{"formula": "uncovered rutile TiO2(110)", "case": "reaction SiH3(NiPr2) → SiH3* + NiPr2* (dissociative adsorption), 1.15 nm² simulation cell", "xc": "r²SCAN+rVV10", "remark": "sensitive to the slab's thickness", "Bader charge of the reacting Ti atom at the transition state [e]": 2.31, "Bader charge of the reacting O atom at the transition state [e]": -1.38, "Bader charge of the reacting Si atom at the transition state [e]": 2.89, "Bader charge of the reacting N atom at the transition state [e]": -1.25}
{"formula": "bare TiN film surface, (100) orientation", "case": "reaction WF5* → WF4* + F* (further dissociation; following WF6 → WF5* + F*; the grafted W is bonded to one N of the surface), 1.16 nm² simulation cell", "xc": "r²SCAN+rVV10", "remark": "its electronic state is in doubt", "Bader charge of the reacting Ti atom at the transition state [e]": 1.84, "Bader charge of the reacting W atom at the transition state [e]": 2.05, "Bader charge of the reacting F atom at the transition state [e]": -0.75}